Computed values

formula, space group, system, theory, remark, result, lab value
Cd4Zn2Se2Te3S, P1, (100) in-plane biaxial strain of -1%, MACE-MPA-0 (machine-learned potential), -, lowest zone-centre optic mode frequency (negative when imaginary) 36.63 cm⁻¹, -
Y3AlGeO8, Cm, -, r2SCAN meta-GGA, -, "lowest zone-centre optic mode frequency (negative when imaginary) -124.0 cm⁻¹; orientationally averaged electronic relative permittivity εr,∞ 3.743; directionally averaged long-wavelength refractive index 1.935", -
cubic diamond (C), -, +3.38% shear deformation between [001] and [110], DFT-LDA, -, "lowest zone-centre optic mode frequency (negative when imaginary) 1279 cm⁻¹; orientationally averaged electronic relative permittivity εr,∞ 5.784; directionally averaged long-wavelength refractive index 2.405", "unstrained C (diamond, Fd-3m): electronic permittivity 5.7 (from n squared), refractive index 2.419 (visible)"
ReO3-type WO3, -, +6.75% shear deformation between [001] and [110], HSE06 hybrid DFT, doubtful, lowest zone-centre optic mode frequency (negative when imaginary) -355.5 cm⁻¹, -
ordered Zr0.5Ti0.5TaSi, P4mm, -, DFT (PBEsol), -, lowest zone-centre optic mode frequency (negative when imaginary) 129.4 cm⁻¹, -
CuTe, P4_2/mnm, -, r2SCAN meta-GGA, -, lowest zone-centre optic mode frequency (negative when imaginary) 14.86 cm⁻¹, -
VAu7, Fm-3m, same cell size and shape as VRh7, HSE06 hybrid DFT, -, lowest zone-centre optic mode frequency (negative when imaginary) 88.83 cm⁻¹, -
In3Al2P2As3, Imm2, +4.5% shear strain between [100] and [001], HSE06 hybrid DFT, -, lowest zone-centre optic mode frequency (negative when imaginary) 49.73 cm⁻¹, -
ordered Ba0.5Sr0.5PtGa, P-3m1, -, HSE06 hybrid DFT, -, lowest zone-centre optic mode frequency (negative when imaginary) 46.74 cm⁻¹, -
InSi2, R-3m, -, HSE06 hybrid DFT, -, lowest zone-centre optic mode frequency (negative when imaginary) 34.30 cm⁻¹, -
MoPt2Au, P4/mmm, -, SevenNet-l3i5 (machine-learned potential), -, lowest zone-centre optic mode frequency (negative when imaginary) 45.57 cm⁻¹, -
ordered Mg2PdSn0.5Ge0.5, P-6m2, -, DFT (PBEsol), -, lowest zone-centre optic mode frequency (negative when imaginary) 55.34 cm⁻¹, -